crystal & method & remark & d$_{min}$(I–Sc), adsorbate I to surface Sc [Å] & d$_{min}$(Si–Sc), adsorbate Si to surface Sc [Å] & d$_{max}$(I-Si) within the adsorbate [Å] & Si–H bond length in the adsorbate [Å] \\
\hline
SiHI2 adsorbed on Sc/Si-terminated ScSi(010) (axes c < a < b) & rev-vdW-DF2 & some starts fell apart, so it may be short-lived & 2.95 & 2.73 & 2.84 & 1.52 \\